First-principles data

compound	space group	functional	colour CIELAB (L*)	colour CIELAB (a*)	colour CIELAB (b*)	colour CIELAB (C*)
Sc6GeSe3S2	#12	r2SCAN meta-GGA	61	-5	-2	6
LaAu3	Fm-3m	r2SCAN meta-GGA	87	-3	18	18
PrRhGe	Pnma	r2SCAN meta-GGA	74	-6	3	6
intermetallic ScPd8Ag2	#12	r2SCAN meta-GGA	82	-1	3	3
MgSn3Te4	P4/mmm	r2SCAN+rVV10	82	11	0.00	11
intermetallic YV2Ru2	#139	r2SCAN meta-GGA	76	1	-3	4
intermetallic FeNi4	#71	r2SCAN meta-GGA	85	0.00	-1	1
lanthanum magnesium cadmium germanide LaMgCdGe2	#119	r2SCAN meta-GGA	79	0.00	6	6
intermetallic BaIr2Sn2	#139	r2SCAN meta-GGA	73	-2	-1	2
Ca2AgIn	Pmma	r2SCAN meta-GGA	78	4	3	5
ScAgAl	P63/mmc	r2SCAN meta-GGA	75	6	9	11
intermetallic La5Au4Ga	#123	r2SCAN meta-GGA	83	-4	9	10